Computed values

Ti3Nb3Ir2 (space group R32) | r2SCAN | phonon-limited resistivity at 300 K 34 μΩ cm
Mg3Sc6Hf2Ti (space group No. 65) | HSE06 | density of states within about 0.4 eV of the Fermi level 0.712 states/eV per atom | highest zone-centre vibration of the computed cell 250.3 cm⁻¹ | energy of mixing from MgSc2Hf and MgSc2Ti in the P4/mmm structure 6.715 meV/atom